{"compound": "orthorhombic CuCoTiS4", "space_group": "Imma", "method": "r2SCAN meta-GGA", "electrons per atom (filled shells, S 3p)": 4.7, "band centre from the Fermi level (filled shells, S 3p) [eV]": -4.00}
{"compound": "monoclinic Cu3Ga7Se12", "space_group": "Cm", "method": "r2SCAN meta-GGA", "electrons per atom (filled shells, Cu 3d)": 9.8, "band centre from the Fermi level (filled shells, Cu 3d) [eV]": -2.37, "electrons per atom (filled shells, Ga 4s)": 1.1, "band centre from the Fermi level (filled shells, Ga 4s) [eV]": -8.48, "electrons per atom (filled shells, Ga 4p)": 1.7, "electrons per atom (filled shells, Se 4p)": 4.5}
{"compound": "orthorhombic EuAlH5", "space_group": "P2_12_12_1", "method": "r2SCAN meta-GGA", "electrons per atom (filled shells, Eu 5d)": 1.4, "band centre from the valence band top (filled shells, Eu 5d) [eV]": -5.33, "electrons per atom (filled shells, Eu 4f)": 6.9, "band centre from the valence band top (filled shells, Eu 4f) [eV]": -0.26, "electrons per atom (filled shells, Al 3p)": 1.7, "band centre from the valence band top (filled shells, Al 3p) [eV]": -5.94}
{"compound": "CoIrPt2", "space_group": "R3m", "method": "r2SCAN meta-GGA", "electrons per atom (filled shells, Co 3d)": 7.6, "band centre from the Fermi level (filled shells, Co 3d) [eV]": -2.87, "electrons per atom (filled shells, Ir 5d)": 7.9, "band centre from the Fermi level (filled shells, Ir 5d) [eV]": -3.45, "electrons per atom (filled shells, Pt 5d)": 9.0, "band centre from the Fermi level (filled shells, Pt 5d) [eV]": -3.71}
{"compound": "monoclinic BaCuOsO5", "space_group": "C2/c", "method": "r2SCAN+U", "electrons per atom (filled shells, Ba 5p)": 5.9, "band centre from the Fermi level (filled shells, Ba 5p) [eV]": -11.72, "electrons per atom (filled shells, Cu 3d)": 9.6, "band centre from the Fermi level (filled shells, Cu 3d) [eV]": -2.36, "electrons per atom (filled shells, Os 5d)": 5.0, "band centre from the Fermi level (filled shells, Os 5d) [eV]": -5.98}
{"compound": "orthorhombic LaMg5Sn2", "space_group": "Immm", "method": "r2SCAN meta-GGA", "electrons per atom (filled shells, La 5d)": 2.4, "band centre from the Fermi level (filled shells, La 5d) [eV]": -2.00, "electrons per atom (filled shells, La 4f)": 0.2, "band centre from the Fermi level (filled shells, La 4f) [eV]": -1.30, "electrons per atom (filled shells, Sn 5s)": 1.6, "band centre from the Fermi level (filled shells, Sn 5s) [eV]": -7.97}
{"compound": "triclinic Ni7Rh2Cu2", "space_group": "P-1", "method": "r2SCAN meta-GGA", "electrons per atom (filled shells, Ni 3d)": 8.8, "band centre from the Fermi level (filled shells, Ni 3d) [eV]": -2.20, "electrons per atom (filled shells, Rh 4d)": 8.4, "band centre from the Fermi level (filled shells, Rh 4d) [eV]": -3.07, "electrons per atom (filled shells, Cu 3d)": 9.7, "band centre from the Fermi level (filled shells, Cu 3d) [eV]": -3.01}
{"compound": "orthorhombic BiGaO3", "space_group": "Pmc2_1", "method": "r2SCAN meta-GGA", "electrons per atom (filled shells, Ga 4p)": 0.8, "band centre from the valence band top (filled shells, Ga 4p) [eV]": -3.91, "electrons per atom (filled shells, O 2p)": 5.0, "band centre from the valence band top (filled shells, O 2p) [eV]": -2.50}
{"compound": "rhombohedral SrZnSbI", "space_group": "R-3m", "method": "r2SCAN+rVV10", "electrons per atom (filled shells, I 5p)": 5.7, "band centre from the valence band top (filled shells, I 5p) [eV]": -2.94}
{"compound": "trigonal NaZnGaF6", "space_group": "P-31c", "method": "r2SCAN meta-GGA", "electrons per atom (filled shells, Zn 3d)": 10, "band centre from the valence band top (filled shells, Zn 3d) [eV]": -2.46, "electrons per atom (filled shells, Ga 4s)": 0.4, "band centre from the valence band top (filled shells, Ga 4s) [eV]": -5.36, "electrons per atom (filled shells, Ga 4p)": 0.5, "band centre from the valence band top (filled shells, Ga 4p) [eV]": -3.51}
{"compound": "tetragonal Ba2PdAg3Bi4", "space_group": "P-4m2", "method": "r2SCAN+rVV10", "electrons per atom (filled shells, Ba 5p)": 6.0, "band centre from the Fermi level (filled shells, Ba 5p) [eV]": -13.96, "electrons per atom (filled shells, Pd 4d)": 9.5, "band centre from the Fermi level (filled shells, Pd 4d) [eV]": -2.55, "electrons per atom (filled shells, Ag 4d)": 9.8, "band centre from the Fermi level (filled shells, Ag 4d) [eV]": -5.10}
{"compound": "orthorhombic HoMnSi", "space_group": "Pnma", "method": "r2SCAN meta-GGA", "electrons per atom (filled shells, Ho 5d)": 2.3, "band centre from the Fermi level (filled shells, Ho 5d) [eV]": -2.35, "electrons per atom (filled shells, Mn 3d)": 5.6, "band centre from the Fermi level (filled shells, Mn 3d) [eV]": -3.01, "electrons per atom (filled shells, Si 3p)": 3.4, "band centre from the Fermi level (filled shells, Si 3p) [eV]": -2.74}